We ran DFT-LDA on SrRh6Sb3As (space group P-6m2) and found that its DOS near E_F (about ±0.4 eV) is 0.479 states/eV per atom.
We ran DFT (PBEsol) on substitutional tantalum on the niobium site in Nb2Mn3Ge (space group R-3m) (Ta doping level: 25%) and found that its DOS near E_F (about ±0.4 eV) is 1.035 states/eV per atom, its degree of spin polarisation around E_F is 43.69 %, its total spin magnetic moment of the cell is 5.623 Bohr magnetons and its maximum spin magnetic moment on a single atom is 1.075 Bohr magnetons.
We ran DFT (PBEsol) on a neutral Ni vacancy (next to 9 Ni and 1 P) in LaNi8P2 (space group C2/m) (33-atom cell) and found that its DOS near E_F (about ±0.4 eV) is 0.762 states/eV per atom.
When substitutional chlorine on the sulfur site (next to 1 Hf and 2 Ta) in HfTa2Pt2S10 (space group P-1) (site fraction 1/20) is calculated with HSE06+D3(BJ) (remark: doubtful: the cell isn't fully relaxed), the DOS near E_F (about ±0.4 eV) is 0.129 states/eV per atom.
We ran BEEF-vdW on substitutional indium on the germanium site (site 5 of 8) in Sn3Ge8Si3 (space group Cm) (site fraction 1/16) and found that its DOS near E_F (about ±0.4 eV) is 0.147 states/eV per atom.
When neutral niobium on the titanium site (site 2 of 2) in Ti2HfNb2C5 (space group R3m) (supercell size: 40 atoms) is calculated with DFT (PBEsol), the DOS near E_F (about ±0.4 eV) is 0.286 states/eV per atom.
When Si substituting for Al in FePdAl2 (space group P4/mmm) (1 in 16) is calculated with r2SCAN meta-GGA, the DOS near E_F (about ±0.4 eV) is 0.255 states/eV per atom.
When La3Pt2CuIn3 (space group P-62m) is calculated with HSE06 hybrid DFT, the DOS near E_F (about ±0.4 eV) is 0.491 states/eV per atom.